When RbCl2F (space group P4/mmm, tetragonal) (uniaxial strain ∥ [100]: +0.5%) is calculated with B3LYP, the calculated min. direct gap is 4.239 eV, the elastic strain energy is 0.057 meV atom⁻¹ and the uniaxial normal stress (compression negative) is 0.119 GPa.